The reaction O-H* + BCl3 → O-BCl2* + HCl on a-SiO2 slab with 4.1 surface OH per nm² (at a gas pressure of 10 Pa, in a 1.45 nm² simulation cell) was studied in transition-state theory on r2SCAN+rVV10 (remark: not checked against measurements; one patch of a glass that a learned potential made; the slab has a lower form), where its kB T² d ln k_des/dT for the gaseous product at 250 °C equals 0.32 eV, its log10 of the pre-exponential of the product desorption step in s⁻¹ at 250 °C equals 15.4 and its base-10 logarithm of the product desorption rate constant in s⁻¹ at 250 °C equals 12.3.

Within transition-state theory on optB88-vdW//r2SCAN+rVV10, the reaction Mo(cht)(CO)3 → Mo(cht)(CO)2* + CO (Mo(cht)(CO)3 = tricarbonyl(cycloheptatriene)molybdenum) at a full inhibitor layer of butanal (bound by butanal → C4H8O*; 0.9 per nm²) on a-Si3N4 surface bearing 4.3 NH2 groups and 4.3 NH groups per nm² (at a gas pressure of 10 Pa, in a 1.16 nm² simulation cell) (remark: not checked against measurements; its edge-sharing tetrahedra may be unusually reactive; one patch of a glass that a learned potential made; the slab has a lower form; with estimated vibrations) is found to have a kB T² d ln k_des/dT for the gaseous product at 250 °C of 0.21 eV and a base-10 logarithm of the product desorption rate constant in s⁻¹ at 250 °C of 11.6.

Within transition-state theory on HSE06-D3(BJ)//r2SCAN+rVV10, the reaction O-H* + Ru(EtCp)2 → O-Ru(EtCp)* + EtCpH (Ru(EtCp)2 = bis(ethylcyclopentadienyl)ruthenium) at a full inhibitor layer of trimethoxy(propyl)silane (bound by Si(nPr)(OMe)3 + H* → SiC5H13O2* + CH4O; 2.5 per nm²), less one molecule per cell, on amorphous HfO2 with 6.7 OH per nm² (1.19 nm² cell, gas at 10 Pa) (remark: not checked against measurements; a surface atom is drawn up, over an unknown barrier; one patch of a glass that a learned potential made; the separated products may be too high; with estimated vibrations) is found to have a kB T² d ln k_des/dT for the gaseous product at 250 °C of 1.17 eV and a base-10 logarithm of the product desorption rate constant in s⁻¹ at 250 °C of 7.4.

Within transition-state theory on rev-vdW-DF2//r2SCAN+rVV10, the reaction [C6H13S]* + MoCl5 → Cl* + [C6H13S]MoCl4 at a full inhibitor layer of hexanethiol (bound by HexSH + OH* → C6H13S* + H2O; 4.5 per nm²), less one molecule per cell, on a-Al2O3 slab with 7.2 surface OH per nm² (at a gas pressure of 10 Pa, in a 1.11 nm² simulation cell) (remark: not checked against measurements; in the adsorbed product the ligand only bridges to the surface; one patch of a glass that a learned potential made; the separated products may be too high; the slab has a lower form; with estimated vibrations) is found to have a kB T² d ln k_des/dT for the gaseous product at 400 °C of 1.22 eV and a base-10 logarithm of the product desorption rate constant in s⁻¹ at 400 °C of 12.3.